Simulation summary

Sc-doped polar orthorhombic Hf$_{0.5}$Zr$_{0.5}$O$_{2}$ (Pca2₁) with Sc on 12.5% of cation sites and charge-compensating vacancies on 3.12% of O sites, clamped to the polar phase's (111) plane at +2% biaxial strain, in its own lowest orientation, one quasi-random Hf14Zr14Sc4O62 cell
functional: HSE06 on r2SCAN+rVV10 geometries
remark: not checked against measurements; the polar phase is strongly distorted; the best-oriented polar phase is strongly distorted
offset of the highest occupied level from that of the polar Pca2_1 film, aligned at the anions: 0.00 eV
anion-aligned conduction band edge, with the polar Pca21 film's conduction band edge as zero: 0.00 eV

HBr on an initially clean, non-crystalline HfO$_{2}$ surface, coverage 0.84 per nm², intact
functional: r2SCAN+rVV10
remark: one small patch, and a learned potential made the glass; at best metastable, as a reacted form is lower in r2SCAN+rVV10
shortest adsorbate–surface Br–Hf distance: 2.93 Å
maximum change in Br–H bond length upon adsorption: 0.008 Å

rock-salt Zn$_{0.67}$Mg$_{0.33}$O with 4.17% Al substitution and 2.08% compensating cation vacancies (both per cation site), stress-free, one quasi-random Zn29Mg16Al2O48 cell
functional: DFT-LDA
remark: not checked against measurements
a: 4.185 Å

m-O$_{2}$Zr, $\mathrm{Hf_{Zr}}$-$\mathrm{Nb_{Zr}}$ pair, charge +1, atom: Hf with 7 O at 2.05 to 2.24 Å, part of the defect
functional: r2SCAN ΔSCF
remark: such values missed their lab check, which had only other elements; the frozen core may make Hf's shifts 10 to 20% too large
ΔE$_{B}$(Hf 4f) relative to Hf_Zr (q = 0): 0.13 eV
Hf 4f initial-state CLS vs. Hf_Zr (q = 0): 0.13 eV
core-hole screening contribution to the Hf 4f binding-energy shift with respect to substitutional Hf_Zr with charge 0: 0.00 eV

aqueous cleavage of the Sn-O bond of Sn(OH)3-OGa(OH)2(H2O) (a cluster model of an oxide of In, Ga, Zn or Sn, such as IGZO or ITO) by oxalic acid, 3 further explicit waters, etchant at 1 mol/L, a path on which the metal first binds the new group
functional: ωB97M-V/SMD//B3LYP-D4
remark: this method missed its lab check; no saddle was found, so a constrained structure stands in for it; includes the metal's uptake of water; the metal may hold too few waters; forms with a further bridge, which can be much lower, were left out
electronic energy of the third saddle point (Sn-O breaking) relative to the separated-reactant limit: -171.4 kJ/mol

gas-phase dissociation LaH(iPr)2 → La(iPr)2 + H
functional: CCSD(T)//ωB97X-D3(BJ)
remark: not checked against measurements
bond dissociation energy (BDE) at 0 K: 2.93 eV

cubic In$_{2}$O$_{3}$, point defect $\mathrm{Te_{O}}$, charge +1, spin 1/2, about C1 symmetry, nucleus: In with 5 O at 2.08 to 2.28 Å and 1 Te at 3.06 Å, 3.06 Å from the atom with the most spin
functional: HSE06 hybrid DFT
remark: this charge is never the stable one; the isotropic part lacks core polarization
A(¹¹⁵In) principal value (smallest in magnitude): 531 MHz
intermediate-magnitude principal value of the ¹¹⁵In hyperfine tensor: 533 MHz
principal ¹¹⁵In hyperfine coupling constant of largest magnitude: 607 MHz

Mo(110) (clean surface), C atom (bonded to 3 H and Al, and to Mo of the surface) of intact adsorbed AlMe2(OiPr), coverage 0.89 per nm²
functional: RPBE ΔSCF on r2SCAN+rVV10 geometries
remark: not checked against measurements; at best metastable, as a reacted form is lower
core-level C 1s binding-energy shift (relative to C bonded to 3 H and Al in gaseous AlMe2(OiPr), 1.95 Å from its heavy neighbour, after adding the adsorbate-free surface's work function): -1.60 eV

Si(100)-(2×1), with one Br on each dimer atom, one impact of a neutral 75 eV Ar atom, incident along the normal, aimed at a point 0.1 Å from the highest Si atom, on a line that passes 0.77 Å from Br 2.1 Å above the top and 0.10 Å from Si at the top, slab at 0 K, depths below the host's highest atom, negative above it
functional: r2SCAN molecular dynamics
remark: the total energy wasn't well conserved; one trajectory, not a mean
change in potential energy ΔU at t = 0.7 fs: -0.01 eV
change in potential energy ΔU at t = 4.1 fs: 0.04 eV
change in potential energy ΔU at t = 7.5 fs: 0.73 eV
change in potential energy ΔU at t = 11 fs: 5.32 eV
change in potential energy ΔU at t = 14.7 fs: 23.87 eV
change in potential energy ΔU at t = 17.4 fs: 35.14 eV

magnesium at the coincidence-lattice interface between Mo(110) and bcc Ta(110), most stable site, one solute atom per 0.63 nm², matched at 9:8 surface cells, rotated by 19.5°, Ta strained by 1.1% and 1.1%
functional: r2SCAN meta-GGA
remark: an idealized interface, with no sites tried inside the Ta; an atom of the conductor has entered the other material
smallest Mg-Mo spacing around the Mg solute: 2.76 Å
Bader partial charge of the Mg impurity atom: 1.56 e
Voronoi polyhedral volume of the Mg solute atom: 16.0 Å3

wurtzite GaN (space group P6$_{3}$mc), $\mathrm{Li_{Ga}}$-$\mathrm{F_{i}}$ pair, charge -2, spin 1/2, about Cs symmetry, nucleus: Ga with 4 N at 1.95 to 1.97 Å, 2.66 Å from the atom with the most spin
functional: r2SCAN on HSE06 geometries
e²qQ/h for ⁶⁹Ga: 6.68 MHz
∫(ρ↑ − ρ↓) dV over the atom's Voronoi cell: -0.001 electrons

the reaction Ni(cyclo[CCHCHCHCH])(NO)* → Ni(NO)* + cyclo[CCHCHCHCH]* on Ni/Si-terminated NiSi(010) (axes b < a < c)
functional: RPBE//rev-vdW-DF2
remark: this method puts whole depositions too far uphill; an adsorbate's ring lies on the surface, and has nearly left its metal
reaction energy for separately adsorbed reactants and products: -0.23 eV

loss of one H atom from adsorbed CH$_{3}$CH(CH$_{2}$)NH$_{2}$ to the surface, forming CH$_{2}$CH(CH$_{2}$)NH$_{2}$* and H*, on Al-terminated NiAl(100)
functional: rev-vdW-DF2
remark: not checked against measurements
reaction energy for separately adsorbed reactants and products: -0.37 eV

Nb (space group Im$\bar{3}$m), solute Sb atoms
functional: optB86b-vdW on r2SCAN geometries
remark: the same calculation in r2SCAN missed its lab check on differences between solutes
activation energy for vacancy-mediated diffusion at equilibrium, referenced to the most stable site: 3.18 eV

an O vacancy with added N near the interface of amorphous Al2O3 on amorphous InGaZn4O7, 0.2 Å into the amorphous InGaZn4O7 from interface 2
functional: r2SCAN meta-GGA
remark: one site in one model; a metastable level in HSE06; the glass itself may hold the carrier; includes a wider rearrangement of the stack; the same calculation in HSE06 missed its lab check
thermodynamic transition level ε(+3/+2) relative to the valence band maximum of amorphous InGaZn$_{4}$O$_{7}$: 1.11 eV

VN (space group P-6m2), Rh migration by the vacancy mechanism, on N's site, paired with a vacancy of N
functional: PBEsol on r2SCAN geometries
remark: not checked against measurements; may not be converged with the cell's size; the host rearranges differently round the pair and the lone vacancy
solute–vacancy binding energy (positive = attractive): 1.41 eV